First-principles data

Q: What does TASK give for C20H19NO4 [P-1] (-1.2% biaxial strain in the (010) plane)?
A: The theoretical smallest direct gap is 2.357 eV.

Q: What does DD-r²SCANH give for PbCdF4 [No. 12] (on the lattice of PbCuF4)?
A: The theoretical smallest direct gap is 6.888 eV.

Q: What does HLE17 give for C16Co3CrNO14 [No. 11] (at 6 GPa)?
A: The theoretical smallest direct gap is 1.532 eV.

Task: estimate the HSE06+D3 result for CO2-III [Cmce] (at 2 GPa).
Answer: theoretical smallest direct gap 9.145 eV and hole mass (harmonic mean over directions) 2.411 m_e

Task: estimate the HSE result for Na2LiSbS4 [I-4] (on the lattice of Na2LiSbSe4).
Answer: theoretical smallest direct gap 3.253 eV and hole mass (harmonic mean over directions) 1.389 m_e

Task: estimate the DD-PBE0+SOC result for C16H11BrO [No. 14] (at 0.5 GPa).
Answer: theoretical smallest direct gap 3.651 eV

Task: estimate the HSE result for Cd6SnS3Se4 [No. 8] (+2% biaxial strain in the (001) plane) (remark: doubtful).
Answer: theoretical smallest direct gap 1.480 eV

Q: What does HSE06@PBE give for YAuO2 [P63/mmc] (-3% uniaxial strain along [11-20])?
A: The theoretical smallest direct gap is 3.358 eV.

Task: estimate the DD-r²SCANH result for C24H12B2N4S4 [No. 2] (at 2 GPa) (remark: doubtful: the k-mesh, or the interpolation on it, may be too coarse).
Answer: theoretical smallest direct gap 1.280 eV

Task: estimate the HSE06+D3 result for CS14 [No. 166] (at 0.5 GPa).
Answer: theoretical smallest direct gap 3.674 eV and hole mass (harmonic mean over directions) 2.438 m_e

Q: What does HSE give for CrRuP [No. 62]?
A: The theoretical smallest direct gap is 0.491 eV and the largest spin moment on one atom is 3.320 μB.

Q: What does HSE give for wurtz-kesterite Cu2ZnSiS4 (-1.5% uniaxial strain along [100], other dimensions held)?
A: The theoretical smallest direct gap is 3.220 eV.
Measurements on unstrained Cu2ZnSiS4 (wurtz-stannite, Pmn21) find a smallest direct gap of 3.48 eV (single crystal, E parallel to c, extrapolated to 0 K, piezoreflectance).

Q: What does evGW0@r²SCAN give for Mg3BN3 [No. 123] (+1.5% uniaxial strain along [001])?
A: The theoretical smallest direct gap is 2.355 eV.

Q: What does evGW@r²SCAN give for 2H-SrNiO3 (at 9 GPa)?
A: The theoretical smallest direct gap is 4.114 eV and the median energy of the optical transitions is 6.488 eV.

Q: What does rev-vdW-DF2 give for MgCd2SnO4 [Imm2] (remark: doubtful: the gap is so narrow that the bands may be crossed or inverted)?
A: The theoretical smallest direct gap is 1.123 eV.

Task: estimate the evGW0@r²SCAN result for Al4PAsSb2 [No. 8].
Answer: theoretical smallest direct gap 1.757 eV